DFT results

BeFeLaB [#7], ISPIN = 1 by r²SCAN+rVV10 → formation energy 0.02 eV/atom
TiLi4Ge3B4O16 [#3] by DFT-r2SCAN → formation energy -2.40 eV/atom
TcCaH8 [#107] by DFT-r2SCAN → formation energy -0.16 eV/atom
Ni2Ca3Se2 [#166] by DFT-r2SCAN → formation energy -1.27 eV/atom
InLi4NaO4 [#12] by r²SCAN+rVV10 → formation energy -1.94 eV/atom
Cu3Pd4Li3 [#187] by DFT-r2SCAN → formation energy -0.24 eV/atom
OsRuB4 [#25] by DFT-r2SCAN → formation energy -0.28 eV/atom
Hg2Zn2S3O12 [#15] by DFT-r2SCAN → formation energy -1.35 eV/atom
Pt4SiH2 [#139] by DFT-r2SCAN → formation energy -0.25 eV/atom
Ga3SbSe2Br2 [#44] by DFT-HSE06 → formation energy -0.67 eV/atom
Rb2K2BeP2 [R-3m] by r²SCAN+rVV10 → formation energy -0.50 eV/atom
orthorhombic SiP by r²SCAN+rVV10 → formation energy -0.17 eV/atom; vs experiment: formation enthalpy -62 kJ/mol, or -0.321 eV/atom (298 K, relative to white phosphorus)
AlZnAgO3 [#160] by DFT-r2SCAN → formation energy -1.94 eV/atom
ordered Ba0.5Sr0.5In2P2 [#164] by DFT-PBE → formation energy -0.62 eV/atom
GaCaN [#129] by r²SCAN+rVV10 → formation energy -0.91 eV/atom
RuBiTe [#14] by DFT-r2SCAN → formation energy -0.22 eV/atom
Pd2TiTe2 [I-42d] by r²SCAN+rVV10 → formation energy -0.61 eV/atom
Ga2Mg2Ca [#139] by DFT-r2SCAN → formation energy -0.36 eV/atom
Tc2ReTa3 [#164] by DFT-r2SCAN → formation energy -0.56 eV/atom
LaTc2Ga2B [P4/mmm] by DFT-PBEsol → formation energy -0.48 eV/atom
BiSeBr [#62] by r²SCAN+D4 → formation energy -0.63 eV/atom
Sr4IrPt3 [Pmma] by r²SCAN+rVV10 → formation energy -0.68 eV/atom
CuLi2B [#164] by DFT-PBE → formation energy -0.01 eV/atom
BaPd2As2 [P4/mmm] by DFT-r2SCAN → formation energy -0.85 eV/atom
LaOBr [#129] by DFT-PBEsol → formation energy -3.04 eV/atom
Zn4MgTm [#216] by DFT-r2SCAN → formation energy -0.27 eV/atom
FeRh2Ge [#139] by DFT-r2SCAN → formation energy -0.40 eV/atom
InSeCl [#11] by r²SCAN+rVV10 → formation energy -1.01 eV/atom
Al3Ni2La [#191] by r²SCAN+rVV10 → formation energy -0.58 eV/atom
Al4NiTbGe2 [#166] by DFT-r2SCAN → formation energy -0.57 eV/atom
rhombohedral Sb2Se3 by optB86b-vdW → formation energy -0.26 eV/atom; vs experiment: Sb2Se3 (Pnma): formation enthalpy -127.7 kJ/mol (298 K)
Nb4Ba2CsN8 [#139] by DFT-r2SCAN → formation energy -1.07 eV/atom